First-principles data

With r2SCAN-D4//PBE0-D3(BJ), we obtain for the gas-phase reaction InH2Et → InH + C2H6 (remark: not checked against measurements) a one-step enthalpy of the transition state relative to the reactants at 298 K of 207.9 kJ/mol.
With PBE0-D3(BJ)//ωB97X-D3(BJ), we obtain for the gas-phase reaction CoCp2 + Si(NH2)4 → Co(NHSi(NH2)3)Cp + CpH (second reactant: a molecular model of an amino group; surface modeled: silicon nitride) (remark: not checked against measurements; the saddle lies below the separated products; another of the model's groups binds in the highest saddle, which may lie too low) an enthalpy change from separated reactants to the quartet-path TS at 298 K of 69.2 kJ/mol.
Calculations on the gas-phase reaction SiCl3(CH2CH2CH3) + Si(OH)(NH2)3 → Si(NH2)3(OSiCl2(CH2CH2CH3)) + HCl (second reactant: a molecular model of a silanol on nitride; surface modeled: silicon nitride) with PBE0-D3(BJ)//ωB97X-D3(BJ) (remark: not checked against measurements; part of the path wasn't followed, so the barrier may be higher) yield an enthalpic barrier at 298 K from infinitely separated reactants along the singlet reaction path of 33.5 kJ/mol.
With ωB97M-V//PBE0-D3(BJ), we obtain for the gas-phase reaction PbH2 → Pb + H2 (remark: not checked against measurements; the products need a change of spin) a one-step enthalpy of the transition state relative to the reactants at 298 K of 93.4 kJ/mol, a Gibbs free energy of activation at 298 K and 1 bar (one step) of 95 kJ/mol, a Gibbs free energy of activation at 500 K and 1 bar (one step) of 96 kJ/mol and a Gibbs free energy of activation at 700 K and 1 bar (one step) of 97 kJ/mol.